Computed values

At the r2SCAN level, Zr4C2SbS [P-6m2] shows an E_f of -1.23 eV atom⁻¹.
At the r2SCAN level, K4ThO4 [C2/m] shows an E_f of -2.24 eV atom⁻¹.
At the r2SCAN level, Rh5Zn2SnB2 [P4/mbm] shows an E_f of -0.41 eV atom⁻¹.
According to r2SCAN+rVV10, NiGePoO [P4/nmm] has an E_f of -0.40 eV atom⁻¹.
According to r2SCAN, La3Ni2Ag4 [C2/m] has an E_f of -0.23 eV atom⁻¹.
According to r2SCAN, HoRuB2 [Pnma] has an E_f of -0.69 eV atom⁻¹.
At the r2SCAN level, Mn3Rh13 [Amm2] shows an E_f of -0.16 eV atom⁻¹.
According to r2SCAN+rVV10, CaSc2I6 [P-1] has an E_f of -1.48 eV atom⁻¹.
At the r2SCAN level, TlAgAuS2 [P2/c] shows an E_f of -0.19 eV atom⁻¹.
At the r2SCAN level, Li4PtIrO6 [C2] shows an E_f of -1.50 eV atom⁻¹.
According to r2SCAN, Rb2CuV2O4(PO4)2 [P21/c] has an E_f of -2.32 eV atom⁻¹.
At the r2SCAN+U level, Fr4Mn3F10 [I4/mmm] shows an E_f of -2.95 eV atom⁻¹.
According to r2SCAN, RhCu6Au [P4/mmm] has an E_f of -0.01 eV atom⁻¹.
According to r2SCAN, HfTi2Pt4Sb4 [I-42m] has an E_f of -0.90 eV atom⁻¹.
At the r2SCAN level, Y2CoGe2 [C2/m] shows an E_f of -0.77 eV atom⁻¹.
According to r2SCAN, Mn2Ga [Pnma] has an E_f of -0.17 eV atom⁻¹.
According to r2SCAN+U, Cu3Ni(OH)6Cl2 [R-3m] has an E_f of -1.04 eV atom⁻¹.
According to r2SCAN, Pt7SnSb2 [I4/mmm] has an E_f of -0.34 eV atom⁻¹.
According to r2SCAN, Ca2TiRh4As3 [P-4m2] has an E_f of -0.92 eV atom⁻¹.
According to r2SCAN+U, Ag2FeF6 [C2/m] has an E_f of -1.85 eV atom⁻¹.
At the r2SCAN level, Pd3InSb2 [P21/m] shows an E_f of -0.43 eV atom⁻¹.
At the r2SCAN level, ScPd2AgGa2 [P-3m1] shows an E_f of -0.61 eV atom⁻¹.
According to r2SCAN, Ru2ZrIn [P4/mmm] has an E_f of -0.46 eV atom⁻¹.
At the r2SCAN level, SrLa12Co6 [Im-3] shows an E_f of 0.03 eV atom⁻¹.